First-principles data

Task: estimate the CCSD(T)//PBE0-D3(BJ) result for the gas-phase reaction Mg(dmap)2 + H2O → Mg(OH)(dmap) + Hdmap (dmap: 1-dimethylamino-2-propoxo) (remark: not checked against measurements; the saddle lies below the separated products; the reactants first form a complex; the barrier from the reactants' complex may be much higher).
Answer: single-step enthalpy barrier at 298 K from separated reactants -70.4 kJ mol⁻¹

Q: What does r2SCAN-D4//PBE0-D3(BJ) give for the gas-phase reaction AsF3 + H2O → AsF2(OH) + HF (remark: not checked against measurements; the barrier from the reactants' complex may be much higher)?
A: The single-step enthalpy barrier at 298 K from separated reactants is 60.3 kJ mol⁻¹.